Calculations on VZrCN (space group #160) with PET-OMat-S (machine-learned potential) (remark: without LO-TO splitting) yield a highest-frequency Γ mode without LO–TO splitting of 625 cm-1.
With PET-MAD-S 1.6 (machine-learned potential), we obtain for AuCu2SbS4 (space group I-42m) (+2% uniaxial strain along [001], other dimensions held) (remark: without LO-TO splitting) a highest-frequency Γ mode without LO–TO splitting of 307 cm-1.